| crystal | space group | case | theory | remark | specific surface energy [J/m2] | measured |
|---|---|---|---|---|---|---|
| SiC(100) surface | Pmma | thickness t = 9.0 Å | r²SCAN | - | 1.63 | SiC (phase not stated): mean surface energy = 2.8 J/m² (ceramic) |
| TaVRu2(110) surface | P4/mmm | thickness t = 10.3 Å | r²SCAN | - | 2.82 | - |
| ZnBi(001) surface | Pbca | thickness t = 12.7 Å | PET-OMat-S (machine-learned potential) | - | 0.12 | - |
| akimotoite (MgSiO3) | - | (0001) slab, thickness t = 9.1 Å | SevenNet-0 (machine-learned potential) | - | 0.98 | - |
| MgCu2O3 | Pmmn | (010) surface, 4.8 Å film | GGA-PBE | - | 1.25 | - |
| VAuZn2(110) surface | P4/mmm | thickness t = 3.9 Å | GGA-PBEsol | - | 1.42 | - |
| NiAs-type SnCu(10-10) surface | - | thickness t = 7.1 Å | PBE+D3(BJ) | doubtful: it includes the strain energy of another functional's geometry | 1.36 | - |
| NaLaO2(110) surface | I41/amd | thickness t = 10.2 Å | PBE+D3 | doubtful: it includes the strain energy of another functional's geometry | 1.50 | - |
| rock-salt YN | Fm-3m | (001) surface, 17.2 Å film | r²SCAN | - | 1.14 | - |
| hcp Ru(0001) surface | P63/mmc | thickness t = 12.9 Å | GGA-PBE | - | 2.62 | - |
| InGaAsSb(11-20) surface | R3m | thickness t = 6.6 Å | GGA-PBE | - | 0.47 | - |
| Ir3Ni2(100) surface | C2/m | thickness t = 7.5 Å | LDA | doubtful: it includes the strain energy of another functional's geometry | 3.57 | - |
| PdNi | R-3m | (10-10) surface, 6.1 Å film | GGA-PBEsol | doubtful: it includes the strain energy of another functional's geometry | 2.03 | - |
| TiCd | P4/nmm | (100) surface, 4.3 Å film | r²SCAN | doubtful: it includes the strain energy of another functional's geometry | 1.57 | - |
| Ag(111) surface | Fm-3m | thickness t = 7.2 Å | GGA-PBEsol | doubtful: it includes the strain energy of another functional's geometry | 1.03 | Ag (Fm-3m): mean surface energy = 1.14 J/m² (crystal-vapour) |
| Mg3Cd(10-10) surface | P63/mmc | thickness t = 10.9 Å | GGA-PBE | - | 0.61 | - |
| HfO2 | P42/nmc | (100) surface, 3.6 Å film | MACE-MPA-0 (machine-learned potential) | - | 0.90 | - |
| BaSn5(11-20) surface | P6/mmm | thickness t = 5.3 Å | r²SCAN | - | 0.35 | - |
| hexagonal close-packed Al(0001) surface | - | thickness t = 7.0 Å | PET-MAD-S 1.6 (machine-learned potential) | - | 0.89 | Al (fcc, Fm-3m): mean surface energy = 1.085 J/m² (polycrystal) |
| CoCu(11-20) surface | P-6m2 | thickness t = 6.1 Å | r²SCAN | doubtful: it includes the strain energy of another functional's geometry | 2.15 | - |
| alpha-quartz GeO2 | P3121 | (0001) surface, 9.6 Å film | GGA-PBE | - | 0.48 | - |
| Cu2InAlO4 | R-3m | (11-20) surface, 6.1 Å film | r²SCAN | doubtful: it includes the strain energy of another functional's geometry | 0.90 | - |
| GeSiO4 | Cmmm | (100) surface, 9.2 Å film | SevenNet-0 (machine-learned potential) | - | 1.14 | - |
| Ag2In3(0001) surface | P-3m1 | thickness t = 5.8 Å | GGA-PBEsol | - | 0.54 | - |
| TiCrC2 | R-3m | (11-20) surface, 4.4 Å film | MACE-MPA-0 (machine-learned potential) | - | 2.92 | - |
| bcc Nb(111) surface | - | thickness t = 10.5 Å | LDA | doubtful: it includes the strain energy of another functional's geometry | 2.71 | Nb (Im-3m): mean surface energy = 2.1 J/m² (high temperature, near melting point) |
| Pb3Sn(0001) surface | P63/mmc | thickness t = 8.5 Å | GGA-PBE | doubtful: it includes the strain energy of another functional's geometry | 0.36 | - |
| RuZnB4(110) surface | Pmm2 | thickness t = 9.8 Å | PET-OMat-S (machine-learned potential) | - | 0.51 | - |
| cubic Ag2O(111) surface | Pn-3m | thickness t = 10.9 Å | SevenNet-0 (machine-learned potential) | - | 0.46 | - |
| Co2AgCu(110) surface | P4mm | thickness t = 5.7 Å | EAM (force field) | - | 1.48 | - |
| HfCoNiSi2(100) surface | I-4m2 | thickness t = 5.5 Å | SevenNet-l3i5 (machine-learned potential) | - | 1.93 | - |
| WMoSi4(110) surface | Cmme | thickness t = 3.9 Å | PET-MAD-S 1.6 (machine-learned potential) | - | 2.56 | - |